Calculated properties

LAK on r2SCAN geometries predicts that a Ga atom (bonded to 4 O; 3.98 Å from the defect) at an O vacancy (charge 0; the missing O was bonded to 1 In, 1 Ga and 2 Zn; nearest metals In at 1.7 Å, Ga at 1.7 Å, Zn at 2.4 Å, Zn at 2.8 Å and In at 3.6 Å) in InGaZnO4 (amorphous) (remark: such values missed their lab check; a learned potential made the glass) has a ⁷¹Ga quadrupolar coupling constant C_Q of 15.2 MHz.